Crystal & Symmetry & Case & Theory & Remark & Result \\
\hline
MgGaAlTeSe3 & P1 & holes & r2SCAN+SOC & - & thermopower S with 1e+18 carriers/cm³ at 900 K 765 μV/K; thermopower S with 1e+19 carriers/cm³ at 900 K 566 μV/K; thermopower S with 1e+20 carriers/cm³ at 900 K 369 μV/K; thermopower S with 1e+21 carriers/cm³ at 900 K 175 μV/K \\
Ca$_3$P$_4$Sr$_2$ & P2$_1$/c, monoclinic & - & r²SCAN & - & static k value 18 \\
F$_6$MgPdZn & P$\bar{3}$1c, trigonal & - & r²SCAN & - & average phonon frequency of the Mg atoms 348 cm-1; average phonon frequency of the Zn atoms 192 cm-1; average phonon frequency of the Pd atoms 160 cm-1; average phonon frequency of the F atoms 297 cm-1 \\
double perovskite Ba$_2$CaO$_6$Te & - & holes & HSE06+SOC & - & thermopower S with 1e+18 carriers/cm³ at 300 K 751 μV/K; thermopower S with 1e+19 carriers/cm³ at 300 K 553 μV/K; thermopower S with 1e+20 carriers/cm³ at 300 K 356 μV/K; thermopower S with 1e+21 carriers/cm³ at 300 K 169 μV/K \\
NiAs2O4 & P42/mbc & at 600 K & r2SCAN+U & - & a-axis lattice thermal conductivity of a single 100 nm grain 2.1 W/m·K; single-grain lattice thermal conductivity κ$_l$ (b axis, 100 nm grain) 2.1 W/m·K; intragranular κ$_{lat}$ along the c axis (grain size 100 nm) 3.5 W/m·K \\
Ba$_4$InO$_8$Ta & Cmmm, orthorhombic & - & r²SCAN & - & single-axis rms displacement u$_{rms}$ (Ba, 298 K) 0.085 angstrom; single-axis rms displacement u$_{rms}$ (In, 298 K) 0.062 angstrom; single-axis rms displacement u$_{rms}$ (Ta, 298 K) 0.060 angstrom; single-axis rms displacement u$_{rms}$ (O, 298 K) 0.101 angstrom \\
lanthanum stannate pyrochlore & - & electrons & r2SCAN+SOC & - & thermopower S with 1e+18 carriers/cm³ at 300 K -362 μV/K; thermopower S with 1e+19 carriers/cm³ at 300 K -176 μV/K; thermopower S with 1e+20 carriers/cm³ at 300 K -51 μV/K \\
Ba2Mg2B2TeO10 & Cmce & at 600 K & r²SCAN & - & 50% thermal conductivity accumulation frequency at 100 nm grain size 79 cm-1; 90% thermal conductivity accumulation frequency at 100 nm grain size 327 cm-1 \\
O$_4$ScVZn & C2/m, monoclinic & - & r2SCAN+U & has imaginary modes & frequency of the most unstable phonon mode -384 cm-1; maximum phonon frequency 680 cm-1; maximum ω$_{LO}$(Γ) 674 cm-1 \\
Ca$_4$N$_2$Te & Cmcm, orthorhombic & - & HSE & - & ε$_{inf}$ 6.01; optical refractive index 2.45; optical birefringence 0.040; normal-incidence reflectivity from ε$_∞$ 0.177; electronic polarizability volume 22.2 Å³ per formula unit \\
B$_6$Ca$_3$Rh$_8$ & Fmmm, orthorhombic & - & r²SCAN & - & plasma energy ħω_p 3.4 eV; rms Fermi velocity √⟨v_F²⟩ 0.46 ×10⁶ m/s; density of states at the Fermi level for both spins 0.27 per eV per atom; total e–ph coupling constant 0.34; electron–phonon transport coupling constant λ$_{tr}$ 0.30; phonon energy at which the cumulative transport electron-phonon coupling reaches half its total 21 meV \\
tungsten telluride (WTe$_2$) & P$\bar{6}$m2, hexagonal & - & r2SCAN+SOC & The undoped crystal's own electrons and holes change the coefficient by 10 μV/K or more up to 10¹⁹ per cm³ at 900 K, and the second set's often at heavier doping and lower temperature too. Those values hang on the gap, and on giving electrons and holes the same relaxation time. r2SCAN usually makes a gap too narrow. HSE06 gives these bands a gap of 0.97 eV & Seebeck coefficient at zero doping and 600 K with 1/τ(E) ∝ DOS(E) 384 μV/K; Seebeck coefficient at zero doping and 900 K with 1/τ(E) ∝ DOS(E) 226 μV/K \\